{"formula": "InGaAs2", "sg": "P3m1", "experimental value": "Ga0.5In0.5As (alloy): band gap = 0.8 eV (polycrystal, 100 K, direct, n = 5e16 to 2.5e18 cm-3, photoconductivity)", "xc": "HSE06+D4", "computed band gap [eV]": 0.46}
{"formula": "titanium dioxide-II", "case": "neutral helium at an interstitial site, 24 atoms per supercell", "xc": "DFT-r2SCAN", "largest shift of a host atom [Å]": 0.088}
{"formula": "(11-20) rhombohedral ZrTi2NbN4 surface", "sg": "R3m", "case": "6.1 Å thick layer", "xc": "DFT-PBEsol", "density of states within about 0.2 eV of the Fermi level [states/eV per atom]": 0.529}
{"formula": "Si9Ge3N16", "sg": "P1", "case": "neutral N vacancy (site 6 of 16), 28-atom cell", "xc": "DFT (LDA)", "mean outward shift of the defect site's first shell of neighbours [Å]": -0.084, "largest shift of a host atom [Å]": 0.379}
{"formula": "trigonal In5AlAs6", "sg": "P3m1", "case": "lead substituting for indium (site 1 of 5), 1-in-15 replacement", "xc": "MACE-MPA-0 (machine-learned potential)", "substitution energy [eV]": 0.98}
{"formula": "tetragonal BaAl4", "sg": "I4/mmm", "xc": "rSCAN", "density of states within about 0.4 eV of the Fermi level [states/eV per atom]": 0.241}
{"formula": "chalcopyrite copper gallium diselenide", "case": "manganese substituting for copper, -1.6% biaxial strain in the (001) plane, 1/8 doping", "experimental value": "undoped CuGaSe2 (chalcopyrite, I-42d): band gap = 1.68 eV (300 K)", "xc": "HSEsol", "remark": "doubtful: the moment doesn't fit the electron count, so bands are partly filled on this k-mesh", "computed widest gap near the Fermi level [eV]": 1.081, "computed gap between filled and empty levels [eV]": 0.000, "net spin moment of the cell [μB]": 4.25, "largest spin moment on one atom [μB]": 4.191}
{"formula": "monoclinic TiGeSi", "sg": "C2/c", "xc": "DFT-PBEsol", "lattice constant a [Å]": 4.874, "lattice constant b [Å]": 8.356, "lattice constant c [Å]": 4.947, "density [g/cm³]": 5.623, "mean distance to the nearest neighbour [Å]": 2.562, "β of the conventional cell [°]": 119.4}